SnF4 in I-43m, #217, P = 6 GPa by rVV10 (remark: without LO-TO splitting) -> maximum zone-center phonon frequency (no LO-TO splitting) 581 cm-1
ordered Ga0.25Al0.75N in R-3m, #166, +1.5% uniaxial deformation along [1-100] by GGA-PBEsol (remark: without LO-TO splitting) -> maximum zone-center phonon frequency (no LO-TO splitting) 798 cm-1
ordered Cs0.25Rb0.25K0.5I in P2/m, #10 by GGA-PBEsol (remark: without LO-TO splitting) -> maximum zone-center phonon frequency (no LO-TO splitting) 112 cm-1
MgPo in F-43m, #216 by PET-MAD-S 1.6 (machine-learned potential) (remark: without LO-TO splitting) -> maximum zone-center phonon frequency (no LO-TO splitting) 225 cm-1